First-principles data

BaSr2Zn2 (space group C2/c)
functional: r2SCAN
ρλ figure of merit along the worst transport axis: 58.7 ×10⁻¹⁶ Ω m²
spin polarization P of the electric current: -19 %

ZnAu2F8 (space group P21/c), zinc-site indium (In_Zn)
functional: r2SCAN with HSE06 band edges
remark: further charges may be stable
classical hole capture barrier (q = 0): 0.43 eV

Cs8Br4Cl3 (space group C2/m)
functional: r2SCAN+rVV10
formation energy per atom: -2.0 eV/atom

RhPd2Ag (space group R-3m)
functional: r2SCAN+SOC
orbital moment of Rh for c-axis magnetisation: 0.099 Bohr magnetons
orbital moment of Pd for c-axis magnetisation: 0.042 Bohr magnetons
orbital moment μ_L of Rh for spins parallel to the a axis: 0.102 Bohr magnetons
orbital moment μ_L of Pd for spins parallel to the a axis: 0.039 Bohr magnetons

SrCaCuAl (space group R3m)
functional: r2SCAN+rVV10
magnitude of the Ca quadrupole coupling constant: 0.777 MHz
frequency of the uppermost Ca NQR line: 0.166 MHz
electric field gradient (EFG) V_zz at copper nuclei: 4.88 ×10²¹ V/m²
asymmetry parameter η of the Cu EFG tensor: 0.00
magnitude of the Cu quadrupole coupling constant: 25.9 MHz
frequency of the uppermost Cu NQR line: 13.0 MHz

Bi25GaO39 (space group P1), Ni on Ga's site
functional: r2SCAN with HSE06 band edges
transition level ε(3+/2+) measured from the VBM: 0.26 eV

Y3Co3Al (space group Cmcm)
functional: r2SCAN+SOC
MAE/V: 0.20 MJ/m³
magnetocrystalline energy: 0.057 meV per magnetic atom
μ₀H_a: 2.2 T
magnetic hardness parameter κ: 2.18
upper bound on (BH)_max: 10 kJ/m³

BaY2Te4 (space group Pnma), yttrium-site gadolinium (Gd_Y), site 4c at 0.06 0.25 0.39, in the growth that favours it most
functional: r2SCAN+rVV10 with HSE06 band edges
defect formation energy at mid-gap: 0.00 eV

Ca2LaNbO6 (space group Pc), calcium on the lanthanum site (Ca_La), in the growth that favours it most
functional: r2SCAN with HSE06 band edges
formation energy E_f of the defect with charge 0 for a Fermi level at the top of the valence band: 1.21 eV
formation energy E_f of the defect with charge -1 for a Fermi level at the top of the valence band: 2.27 eV

Ca3AuSn2 (space group P4/mmm), 197Au Mössbauer spectrum
functional: r2SCAN
QS(Au): 1.21 mm/s
electric field gradient (EFG) V_zz at gold nuclei: 11.4 ×10²¹ V/m²
asymmetry parameter η of the Au EFG tensor: 0.00

Ba8Ni2Au (space group C2/m), 197Au Mössbauer spectrum
functional: r2SCAN
QS(Au): 0.98 mm/s
electric field gradient (EFG) V_zz at gold nuclei: 8.60 ×10²¹ V/m²
asymmetry parameter η of the Au EFG tensor: 0.70

Ta2NbAu2 (space group I4/mmm)
functional: r2SCAN
electric field gradient (EFG) V_zz at gold nuclei: -12.1 ×10²¹ V/m²
asymmetry parameter η of the Au EFG tensor: 0.00
magnitude of the Au quadrupole coupling constant: 160 MHz
frequency of the uppermost Au NQR line: 80.0 MHz